Computed values

DFT-PBEsol predicts that a single P adatom on W(110) (remark: the same calculation in r2SCAN+rVV10 missed its lab check on barriers) has a lowest hopping diffusion barrier of 0.890 eV.
RPBE//r2SCAN+rVV10 gives the reaction O-H* + Ta(NMe2)5 → O-Ta(NMe2)4* + HNMe2 (first ligand exchange) on hydroxylated anatase TiO2(001) with 4.7×10¹⁴ cm⁻² terminal OH groups (in-plane supercell area 1.28 nm²) (remark: not checked against measurements; charge probably enters the slab's conduction band, so it's sensitive to the k-mesh and method) an adsorption energy of the reactant before it reacts (negative values mean binding) of 0.53 eV.
DFT-HSE06 predicts that W in an interstitial position in cubic lanthanum oxide (Ia-3) (remark: a lower state may be missing; spin-orbit coupling matters here, and is left out; less sure for a partly filled d or f shell; r2SCAN misplaces the host's 4f levels; a charge may not be stable; the host's gap may be too narrow; this method missed its lab check) has a (+1/+2) CTL above the VBM of 3.51 eV and a (+1/+2) CTL below the CBM of 1.43 eV.
HISS predicts that an N vacancy near the interface of Si2N2O on Si(001) (2.4 Å into the amorphous Si2N2O from interface 1, at a site bonded to 3 Si) (remark: one site in one model; the defect moves or rebonds away from this site; the same calculation in HSE06 missed its lab check) has an effective correlation energy U (negative for negative-U behavior), charge state 0 of -0.83 eV.
r2SCAN on HSE06 geometries gives interstitial Ni in alpha-Al2O3 (R-3c) (charge +3, spin 1/2, about Ci symmetry, nucleus: O with 1 Ni at 1.85 Å and 4 Al at 1.92 to 2.20 Å, 1.85 Å from the atom with the most spin, mean of 2 alike) a ¹⁷O quadrupolar coupling constant CQ of -4.82 MHz and a ∫(ρ↑ − ρ↓) dV over the atom's Voronoi cell of -0.007 electrons.
r2SCAN-D4//ωB97X-D3(BJ) gives the reactant complex of the gas-phase protolysis TaI5 + (CH3)3CNH2 → Ta((CH3)3CNH)I4 + HI (singlet) (remark: not checked against measurements) a relative enthalpy at 298 K (vs. separated reactants) of -95.0 kJ mol⁻¹.
r2SCAN+rVV10 predicts that a bilayer of MoSiGeN4 (N-Si-N-Mo-N-Ge-N from the bottom) on WSi2N4 sliding from AbBcBbA BcCaCcB to AbBcBbA CaAbAaC stacking (registry given bottom first, anions in caps, strained to a shared lattice constant a) (remark: not checked against measurements) has a lattice parameter of 2.917 Å, a biaxial lattice strain on WSi2N4 of 0.76 %, a biaxial strain of the MoSiGeN4 (N-Si-N-Mo-N-Ge-N from the bottom) layer of -0.85 %, a magnitude of ΔV across a lone MoSiGeN4 layer on this lattice of 0.576 V, a change in the vacuum-to-vacuum electric potential difference, top minus bottom of -291.5 mV and a switchable 2D polarization (half the absolute change in out-of-plane dipole moment per unit area) of 1.290 pC/m.
r2SCAN-D4/SMD//B3LYP-D4 gives the aqueous cleavage of the Si-C bond of SiF3-CH2OH (a cluster model of a low-k film, as made or after a plasma) by F⁻ (3 further explicit waters, etchant at 1 mol/L, associative path) (remark: this method missed its lab check) a Gibbs free energy of the reactant complex relative to the separated reactants at 25 °C of 20.2 kJ mol⁻¹, a Gibbs free energy at 25 °C of adduct intermediate Int1 referenced to the infinitely separated reactants of -32.9 kJ mol⁻¹, a G_rel(TS2) at 25 °C (Si–O bond making, isolated reactants = 0) of -8.3 kJ mol⁻¹, a relative Gibbs energy of the adduct INT2 (25 °C, separated reactants as zero) of -13.6 kJ mol⁻¹, a Gibbs energy of the third transition state relative to the separated reactants (Si-C breaking and H transfer, 25 °C) of 76.6 kJ mol⁻¹ and a Gibbs free energy of the product complex relative to the separated reactants at 25 °C of -143.4 kJ mol⁻¹.
r2SCAN+rVV10 on rescaled rev-vdW-DF2 geometries predicts that outward diffusive transport of O at the mixed Al–Ru termination of RuAl(110) (adsorbed oxygen at 10.5 atoms per nm² (8 per cell), only the most loosely bound atom below the surface, moving from its most favorable site between 2.15 and 4.3 Å deep to the most favorable one at most 2.15 Å deep) (remark: not checked against measurements; the slab may have a lower magnetic state) has an overall energy barrier without zero-point correction of 1.16 eV.
HSE06 on r2SCAN geometries predicts that an O atom (neighbours Ga at 1.85 Å (which has 4 O), In at 2.12 Å (5 O), In at 2.14 Å (5 O); 3.62 Å from the defect) at an O vacancy with one H 2.4 Å away (charge -1; as H on metal; the missing O was bonded to 3 In and 1 Ga; the metals nearest to the vacant site are Ga at 1.4 Å, In at 1.9 Å, In at 2.1 Å, In at 2.5 Å and Ga at 3.4 Å) in amorphous form of InGaZnO4 (remark: such values missed their lab check; a learned potential made the glass; it may ionize in a larger cell; metals trap two of the electrons, and in HSE06 such forms are almost never as stable as charge +1) has a ¹⁷O quadrupole coupling C_Q (eQV_zz/h) of 4.80 MHz and an asymmetry parameter η of the electric field gradient tensor of 0.34.
rev-vdW-DF2//r2SCAN+rVV10 predicts that EtOH adsorbed on bare Ge(111), with adatoms and rest atoms (2×2) (molecular adsorbate, areal density 0.60 nm⁻²) (remark: the same calculation in r2SCAN+rVV10 missed its lab check) has an adsorption energy E_ads (negative = exothermic) of -0.42 eV.
optB88-vdW//rev-vdW-DF2 predicts that the transfer of CH3 from Al(acac)(CH3)* to the surface, forming Al(acac)* and CH3*, on Ru(10-11) (acac: acetylacetonate) (remark: the same calculation in rev-vdW-DF2 missed its lab check) has a forward activation barrier from the adsorbed reactant of 0.87 eV.